According to r2SCAN+rVV10, Li replacing Mg in MgC2O4 (anhydrous magnesium oxalate) (P2_1/c, monoclinic) (1/4 substitution) has a calculated maximum gap around the Fermi energy of 2.526 eV and a calculated highest occupied to lowest unoccupied eigenvalue gap of 1.000 eV. According to optB88-vdW, Sr5Se4Te (I4/m) has a calculated maximum gap around the Fermi energy of 2.096 eV and a calculated highest occupied to lowest unoccupied eigenvalue gap of 2.096 eV. At the DFT-LDA level, SiGe (C2) shows a calculated maximum gap around the Fermi energy of 0.442 eV and a calculated highest occupied to lowest unoccupied eigenvalue gap of 0.442 eV. Measurements on Si0.5Ge0.5 (alloy, amorphous) find an optical gap of 1.45 eV (film, hydrogenated a-Si,Ge:H, about 50 at.% Ge, glow discharge, Tauc plot). According to HISS, HMnCl3 (P-1, triclinic) (remark: not the ground state) has a calculated maximum gap around the Fermi energy of 5.510 eV, a calculated highest occupied to lowest unoccupied eigenvalue gap of 5.510 eV and a largest local magnetic moment (spin contribution) of 4.612 Bohr magnetons. According to HSE06 hybrid DFT, C replacing N in Sr4N2HBr (R-3m, rhombohedral) (1/8 substitution) (remark: doubtful) has a calculated maximum gap around the Fermi energy of 1.311 eV. At the r2SCAN+rVV10 level, a neutral Mn-on-Br antisite in K4MnBr6 (R-3c, rhombohedral) (44-atom supercell) shows a calculated maximum gap around the Fermi energy of 1.436 eV and a calculated highest occupied to lowest unoccupied eigenvalue gap of 0.715 eV. At the HSE06 hybrid DFT level, Ge replacing As in In3AlP3As (Pmm2, orthorhombic) (1/4 substitution) shows a calculated maximum gap around the Fermi energy of 1.121 eV and a calculated highest occupied to lowest unoccupied eigenvalue gap of 0.000 eV. According to GGA-PBEsol, Ga replacing Al in LiCuAl2Se4 (I-42m, tetragonal) (1/8 substitution) has a calculated maximum gap around the Fermi energy of 1.158 eV and a calculated highest occupied to lowest unoccupied eigenvalue gap of 1.158 eV. According to CAM-B3LYP, a neutral vacant Pb site in Pb2AlTaO6 (Fm-3m, cubic) (30-atom supercell) (remark: doubtful) has a calculated maximum gap around the Fermi energy of 4.410 eV. At the HSE06 hybrid DFT level, MgO (Ibam) shows a calculated maximum gap around the Fermi energy of 4.825 eV and a calculated highest occupied to lowest unoccupied eigenvalue gap of 4.825 eV. Measurements on MgO (rock-salt, Fm-3m) find a band gap of 7.8 eV (approximate). According to GGA-PBEsol, S substituting for O (site 4 of 4) in SrAl4O7 (C2/c) (1 in 14) has a calculated maximum gap around the Fermi energy of 3.622 eV and a calculated highest occupied to lowest unoccupied eigenvalue gap of 3.622 eV. In experiments on SrAl4O7 (C2/c), the optical gap is 5.11 eV (powder, doped with 15% Dy3+, combustion synthesis, UV absorption). At the GGA-PBEsol level, stillwellite-type LaBSiO5 (P3_1, trigonal) shows a calculated maximum gap around the Fermi energy of 4.427 eV and a calculated highest occupied to lowest unoccupied eigenvalue gap of 4.427 eV.